Simulation summary

Q: What does r2SCAN+rVV10 give for wurtzite GaN doped with 16.7% In on the cation sites ((0001) film, -1% biaxial strain, one Ga40In8N48 SQS)?
A: The density is 6.444 g/cm^3, the effective polar phonon frequency perpendicular to c is 549 1/cm and the effective frequency of polar phonons polarised along c is 522 1/cm.

Task: estimate the r2SCAN+rVV10 result for Hf0.5Zr0.5O2 in the tetragonal P42/nmc structure with Ba replacing 3.12% of the cations, charge-balanced by vacancies on 1.56% of the O sites (coherent with the (001) plane of the polar phase at +3% biaxial strain, in its own most stable orientation, one SQS supercell (Zr16Hf15BaO63)) (remark: the tetragonal cell is distorted, and is tetragonal only on average).
Answer: density 7.682 g/cm^3 and effective polar phonon frequency 236 1/cm